Co2 S3 V1 [P21/m] | r²SCAN+rVV10 | rate of change of the band gap with pressure -53.0 meV/GPa | computed hydrostatic deformation potential of the gap (dE_g/dlnV) 1.59 eV | computed volume deformation potential of the minimum direct band gap 1.57 eV | normalized volume derivative of the magnetic moment, (V/M)(dM/dV) 0.55 | bulk modulus 30.1 GPa
BiHP4O12 [P-1] | r2SCAN | rate of change of the band gap with pressure 35.8 meV/GPa | computed hydrostatic deformation potential of the gap (dE_g/dlnV) -1.10 eV | computed volume deformation potential of the minimum direct band gap -1.38 eV | bulk modulus 30.6 GPa
Ba2Mg12Sn7 [P-3] | r2SCAN | rate of change of the band gap with pressure -10.8 meV/GPa | computed hydrostatic deformation potential of the gap (dE_g/dlnV) 0.46 eV | computed volume deformation potential of the minimum direct band gap 0.35 eV | bulk modulus 43.1 GPa
Cl1 Er1 O3 Se1 [Pnma] | r2SCAN (remark: 4f levels left out) | rate of change of the band gap with pressure -50.9 meV/GPa | computed hydrostatic deformation potential of the gap (dE_g/dlnV) 1.86 eV | bulk modulus 36.5 GPa
Cr2 Ge1 S6 V1 [R3] | r2SCAN | rate of change of the band gap with pressure 1.2 meV/GPa | computed hydrostatic deformation potential of the gap (dE_g/dlnV) -0.11 eV | computed volume deformation potential of the minimum direct band gap 0.27 eV | normalized volume derivative of the magnetic moment, (V/M)(dM/dV) 0.51 | bulk modulus 95.1 GPa
Hf1 O4 Sn1 [Cmmm] | r2SCAN | rate of change of the band gap with pressure 37.0 meV/GPa | computed hydrostatic deformation potential of the gap (dE_g/dlnV) -7.89 eV | computed volume deformation potential of the minimum direct band gap -7.89 eV | bulk modulus 214 GPa
Ce1 Cs2 O3 [Cmc21] | r2SCAN | rate of change of the band gap with pressure 0.9 meV/GPa | computed hydrostatic deformation potential of the gap (dE_g/dlnV) -0.03 eV | computed volume deformation potential of the minimum direct band gap -0.04 eV | bulk modulus 36.8 GPa
Au1 S2 Y1 [P63/mmc] | r²SCAN+rVV10 | rate of change of the band gap with pressure -62.7 meV/GPa | computed hydrostatic deformation potential of the gap (dE_g/dlnV) 3.39 eV | computed volume deformation potential of the minimum direct band gap 4.35 eV | bulk modulus 54.0 GPa